Mo((CH3)3CN)2(CH3NCH2)(N(CH3)2) adsorbed on Mo/N-terminated β-Mo2N(001) was studied in rev-vdW-DF2 (remark: this method missed its lab check; the program warned about an electronic state), where its formation energy (against Mo(s), CH4(g), NH3(g) and H2(g)) equals 5.43 eV.
interstitial H near the SiO$_{2}$/4H-SiC interfaces on both polar faces (1.0 Å into the 4H-SiC from interface 1, the Si face, (0001), of 4H-SiC against SiO2, bonded to 1 C + 1 Si at charge +1, bonded to 3 Si at charge -1) was studied in DFT (r2SCAN) (remark: one site in one model; its depth differs with its charge; the same calculation in HSE06 missed its lab check), where its transition level above valence band of 4H-SiC (+1/-1) equals 1.49 eV.
Experiment gives Mo (bcc, Im-3m) a mean surface energy of 2.2 J/m². The (855) surface of molybdenum (Im$\bar{3}$m) (non-reconstructed, misoriented from the (211) plane) was studied in r2SCAN+rVV10 on rescaled PBEsol geometries (remark: not checked against measurements), where its surface energy equals 3.58 J/m2.
Phosphorus in an interstitial position ($\mathrm{P_{i}}$) in CuAu-I ordered GaInAs$_{2}$ (ordered alloy, lowest-energy configuration along the migration path) was studied in DFT (r2SCAN) (remark: a rival form or path lies close; not checked against measurements), where its relaxation volume (charge +1, Fermi level at the valence band top) equals 27.6 Å³ and its relaxation volume (charge +1, Fermi level at the conduction band bottom) equals 43.0 Å³.